Computed values

1. Sr2SnO4 (space group Cmce), at 2.5 GPa: hybrid DFT (HSE06) maximum first-shell bond length around oxygen 2.045 Å, ΔV/V_0 -1.925 %
2. MgZnO2 (space group Pmmn), (100) plane strained biaxially by +0.75%: DFT (r2SCAN) maximum first-shell bond length around oxygen 2.154 Å, lattice strain perpendicular to the (100) planes -0.474 %
3. moganite (SiO2) (space group C2/c), -1.5% biaxial strain in the (100) plane: DFT (r2SCAN) maximum first-shell bond length around oxygen 1.621 Å, lattice strain perpendicular to the (100) planes 0.226 %
4. Sr2HfO4 (space group Pbam), +1.5% biaxial strain in the (001) plane: hybrid DFT (HSE06) maximum first-shell bond length around oxygen 2.163 Å, lattice strain perpendicular to the (001) planes -0.695 %
5. wolframite-type MgMoO4 (space group P2/c), -1.2% biaxial strain in the (001) plane: DFT (r2SCAN) maximum first-shell bond length around oxygen 2.166 Å, lattice strain perpendicular to the (001) planes 0.846 %